PET-OMat-S (machine-learned potential) predicts that the intermetallic VMo4 (100) surface (C2/m) (slab thickness = 12.6 Å) has a surface energy per unit area of 2.82 J m-2.

BEEF-vdW predicts that the (110) surface of MnFe2PdNi2 (P4/mmm) (7.4 Å film) (remark: doubtful: it includes the strain energy of another functional's geometry) has a surface energy per unit area of 1.82 J m-2.

optB86b-vdW predicts that the intermetallic Mg2La3In (101) surface (P4/mmm) (slab thickness = 14.8 Å) (remark: doubtful: it includes the strain energy of another functional's geometry) has a surface energy per unit area of 1.00 J m-2.

LDA predicts that a (100)-oriented surface of chromium arsenide Cr2As (P4/nmm) (slab thickness = 10.5 Å) (remark: doubtful: it includes the strain energy of another functional's geometry) has a surface energy per unit area of 2.26 J m-2.